Simulation summary

LaNi₄Al in Cmmm was studied in SG4, where its electronic density of states near the Fermi level (within about 0.2 eV) equals 0.467 states/eV per atom.
MgPd₂Cu in Fm-3m was studied in DFT (r2SCAN), where its electron-phonon coupling strength λ equals 0.097 and its electronic MFP λ_e (T = 300 K) equals 48.47 nm.
Zr₃Ga in P6₃/mmc was studied in r²SCAN+rVV10, where its volume equals 20.4 A^3/atom.
Within PET-MAD-S 1.6 (machine-learned potential), In5AlP4As2 in P3m1 is found to have an elastic tensor component C44 of 24.94 GPa, a ν_VRH of 0.287, an empirically predicted hardness H_V of 4.405 GPa, a polycrystalline longitudinal elastic wave velocity v_l of 4.572 km/s, a transverse wave speed c_T in a polycrystalline solid of 2.499 km/s and a θ_D^el of 280.4 K.
Within PET-OMat-S (machine-learned potential), Hf₄ZrRh in P4/mmm is found to have a Voigt–Reuss–Hill shear modulus of 44.20 GPa, an isotropic Young's modulus in the Voigt–Reuss–Hill (VRH) scheme of 116.6 GPa, an elastic tensor component C11 of 172.0 GPa, an elastic tensor component C12 of 74.77 GPa, an elastic tensor component C13 of 87.67 GPa and an elastic tensor component C33 of 129.7 GPa.
Ga₃Al₂AsSb₄ in Imm2 (+1.5% [010] uniaxial strain) was studied in hybrid DFT (HSE06), where its volume equals 28.0 A^3/atom.
BaAsF in Cmcm ((001) plane strained biaxially by -1%) was studied in DFT (PBEsol), where its ΔE vs. the undeformed cell equals 1.550 meV atom⁻¹ and its average in-plane stress (σ_xx + σ_yy)/2 (tensile > 0) equals -1.085 GPa.
Cs₂TlInTe₂ in Pm (superlattice with a 1 + 1 repeat) was studied in DFT (LDA), where its directional harmonic mean hole mass ⟨1/m_h*⟩⁻¹ equals 0.770 m0.